crystal	case	theory	remark	result
the reaction RhO(CH2CHCH2)* → Rh(CH2CHCH2)* + O* on Rh(100)	-	r2SCAN+rVV10//rev-vdW-DF2	the same calculation in rev-vdW-DF2 missed its lab check	E_a from the adsorbed reactant 0.23 eV
CH₃CH(CH₃)OH(ads) → CH₃CH(CH₃)O(ads) + H(ads) on Ru(0001) with 1.3 nm⁻² of preadsorbed 1,5-cyclooctadiene	1.59 nm² cell, cod: 1,5-cyclooctadiene	optB88-vdW//rev-vdW-DF2	the same calculation in rev-vdW-DF2 missed its lab check on clean surfaces' barriers	E_a from the adsorbed reactant 0.58 eV
the reaction Ir(hfac)(CO)2* → Ir(CF3C(O)CC(CF3)O)(CO)2* + H* on Ir(211) precovered with 1.1 hfac per nm²	1.82 nm² cell, hfac: hexafluoroacetylacetonate	optB88-vdW//rev-vdW-DF2	the same calculation in rev-vdW-DF2 missed its lab check on clean surfaces' barriers	E_a from the adsorbed reactant 1.56 eV; TS energy vs. gas-phase reactant -2.43 eV; TS energy shift, covered minus clean surface, gas-referenced 0.06 eV